DFT-r2SCAN predicts that a Si dopant on an Al site in non-crystalline Zr18.18Al18.18O63.64 (mean across sites, Fermi energy at the valence band edge, with elemental silicon and fcc aluminum as reference phases) (remark: the same calculation in HSE06 failed its lab check; a learned potential made the glass) has a formation energy (charge +1) of -1.70 eV, a formation energy (charge 0) of 1.96 eV and a formation energy (charge -1) of 5.74 eV.
DFT-r2SCAN predicts that Bi on Si's site in amorphous SiO2 (mean over sites, Fermi level at the valence band's top, against rhombohedral Bi and Si) (remark: the same calculation in HSE06 failed its lab check; a learned potential made the glass) has a formation energy (charge +1) of 6.38 eV, a formation energy (charge 0) of 7.19 eV, a formation energy (charge -1) of 9.24 eV and a formation energy (charge -2) of 15.93 eV.
DFT-r2SCAN gives an Yb dopant on a Hf site in non-crystalline Hf33.33O66.67 (site-averaged, EF at VBM, μ from fcc Yb and hcp Hf) (remark: the same calculation in HSE06 failed its lab check; a learned potential made the glass) a formation energy (charge -1) of 3.66 eV and a formation energy (charge -2) of 7.07 eV.
DFT-r2SCAN gives a Tl dopant on a Zr site in non-crystalline Zr33.33O66.67 (site-mean value, εF = 0 at VBM, reference phases: thallium (hcp), zirconium (ω)) (remark: the same calculation in HSE06 failed its lab check; a learned potential made the glass) a formation energy (charge 0) of 10.35 eV, a formation energy (charge -1) of 10.81 eV, a formation energy (charge -2) of 13.63 eV and a formation energy (charge -3) of 15.61 eV.
DFT-r2SCAN gives a H dopant on an O site in non-crystalline Zn20Sn20O60 (average over sites, Fermi level at the valence band maximum, referenced to the H2 and O2 molecules) (remark: the same calculation in HSE06 failed its lab check; a learned potential made the glass) a formation energy (charge +1) of 1.84 eV and a formation energy (charge -1) of 5.44 eV.
DFT-r2SCAN gives interstitial O in amorphous HfAl2O5 (mean over sites, Fermi level at the valence band's top, against O2 molecules) (remark: the same calculation in HSE06 failed its lab check; a learned potential made the glass) a formation energy (charge +1) of 0.65 eV, a formation energy (charge 0) of 0.88 eV, a formation energy (charge -1) of 1.95 eV and a formation energy (charge -2) of 2.78 eV.
DFT-HSE06 predicts that a F dopant on a N site in non-crystalline Al42.86N14.29O42.86 (average over sites, Fermi level at the valence band maximum, referenced to the F2 and N2 molecules) (remark: this method failed its lab check in oxides; a learned potential made the glass) has a formation energy (charge +2) of -6.77 eV, a formation energy (charge +1) of -2.93 eV and a formation energy (charge 0) of -0.07 eV.
DFT-r2SCAN gives Nb on Ga's site in amorphous Ga2O3 (mean over sites, Fermi level at the valence band's top, against bcc Nb and α-Ga) (remark: the same calculation in HSE06 failed its lab check; a learned potential made the glass) a formation energy (charge +2) of -5.52 eV, a formation energy (charge +1) of -3.02 eV, a formation energy (charge 0) of -0.06 eV and a formation energy (charge -1) of 3.26 eV.
DFT-r2SCAN predicts that a Zr dopant on an Al site in non-crystalline Al28.57Mg14.29O57.14 (site mean, Fermi energy at the valence band edge Ev, reference phases: hexagonal ω zirconium and face-centred cubic aluminum) (remark: the same calculation in HSE06 failed its lab check; a learned potential made the glass) has a formation energy (charge +1) of -2.39 eV, a formation energy (charge 0) of 1.83 eV and a formation energy (charge -1) of 5.47 eV.
DFT-r2SCAN gives La vacancy in amorphous La2O3 (mean over sites, Fermi level at the valence band's top, against double hcp La) (remark: the same calculation in HSE06 failed its lab check; a learned potential made the glass) a formation energy (charge -1) of 10.93 eV, a formation energy (charge -2) of 12.34 eV and a formation energy (charge -3) of 12.75 eV.
DFT-r2SCAN predicts that interstitial Pt in amorphous InGaZnO4 (mean over sites, Fermi level at the valence band's top, against fcc Pt) (remark: the same calculation in HSE06 failed its lab check; a learned potential made the glass; only 2 of 6 sites gave a value) has a formation energy (charge -1) of 5.14 eV.
DFT-r2SCAN gives interstitial Na in non-crystalline Hf16.67Si16.67O66.67 (average over sites, Fermi level at the valence band maximum, chemical potential of Na set to bcc metal) (remark: the same calculation in HSE06 failed its lab check; a learned potential made the glass) a formation energy (charge +1) of -4.57 eV and a formation energy (charge 0) of -0.36 eV.